First-principles data

At the rev-vdW-DF2 level, RhCl(PF3)2 adsorbed on Rh(111) precovered with 7.6 CO per nm² (1.57 nm² cell) (remark: this method missed its lab check on clean surfaces) shows an E<sub>ads</sub> (negative if bound) of -2.56 eV. At the HSE06 on r²SCAN geometries level, an O atom (bonded to 3 Ga at 1.88 to 1.99 Å) in amorphous In-Ga-O with In:Ga = 1:2 (defect-free, quenched sample 3) (remark: such values missed their lab check; a learned potential made the glass) shows a ¹⁷O quadrupole coupling constant (C_Q) of 5.68 MHz.